Computed values

formula; system; theory; remark; energy to transfer that O atom into the electrode [eV]
a shorted capacitor of polar (Pca21) Hf0.5Zr0.5O2 (001) between Pt(111) electrodes; 8 cation planes thick, ordered alloy, fcc Pt strained to fit the film, abrupt single-domain model, polarization counted from cubic fluorite, polarized from bottom to top, with one O moved from the film's outermost layer into the electrode at the bottom interface, one per 53 Å², neutral cell; PBEsol on r2SCAN+rVV10 geometries; "not checked against measurements; the electrode is strained by up to 5.7%; an electrode reconstructed; an unfinished lab check has two electrodes in the wrong order"; 3.17